| compound | system | method | remark | result |
|---|---|---|---|---|
| amorphous WO3 with 4.1 OH/nm² (model of the native oxide on W) | reaction [C4H9O3P]H* + HfCl4 → [C4H9O3P]HfCl3* + HCl at a full inhibitor layer of butylphosphonic acid (bound by BuPO3H2 + OH* → PC4H10O3* + H2O; 1.4 per nm²), less one molecule per cell,, cell footprint 1.46 nm², gas pressure set to 10 Pa | transition-state theory on HSE06-D3(BJ)//r2SCAN+rVV10 | not checked against measurements; one patch of a glass that a learned potential made; with estimated vibrations | Arrhenius activation energy at 250 °C, relative to the adsorbed state 0.34 eV; log10 of the rate constant from the adsorbed state in s⁻¹ at 250 °C 9.8; lg(k_rev/s⁻¹), T = 250 °C 11.9; log10 of the reactive sticking probability at 250 °C 0.0 |
| bare Ir(111) surface | reaction Ru(EtCp)2 → Ru(EtCp)* + EtCp* (Ru(EtCp)2 = bis(ethylcyclopentadienyl)ruthenium) at a full inhibitor layer of aniline (bound by aniline → aniline*; 1.3 per nm²), cell footprint 1.59 nm², gas pressure set to 10 Pa | transition-state theory on optB88-vdW//r2SCAN+rVV10 | not checked against measurements; from a constrained structure, not a true saddle; the top may be a constrained point on the way into the layer; with estimated vibrations | Arrhenius activation energy at 250 °C, relative to the adsorbed state 0.71 eV; log10 of the rate constant from the adsorbed state in s⁻¹ at 250 °C 5.9; lg(k_rev/s⁻¹), T = 250 °C 0.9; lg(rf / s⁻¹) per site, reverse reaction excluded, T = 250 °C 3.8 |